Computed values

When WMoPt3 (space group C2/m, no. 12) is calculated with r2SCAN, the real permittivity ε′ at 633 nm is -3.9 and the imaginary part of the dielectric function at 633 nm is 36. We ran r2SCAN on Ca4NiGa3 (space group Pmm2) and found that its elastic tensor component C44 is 20.5 GPa, its elastic tensor component C55 is 26.8 GPa and its elastic tensor component C66 is 32.7 GPa. When Ba2LuS3Br (space group P4/nmm, no. 129) is calculated with r2SCAN+rVV10, the valence-band hole effective mass within the ab plane is 0.67 m0. We ran r2SCAN+rVV10 on NaGaTe2 (space group I4/mcm, no. 140) and found that its electric field gradient V_zz at Na is 0.28 ×10²¹ V/m², its sodium electric field gradient (EFG) asymmetry parameter is 0.01, its magnitude of the Na quadrupole coupling constant is 0.703 MHz, its max. NQR freq. (Na) is 0.352 MHz, its electric field gradient V_zz at Ga is -0.85 ×10²¹ V/m² and its gallium electric field gradient (EFG) asymmetry parameter is 0.00.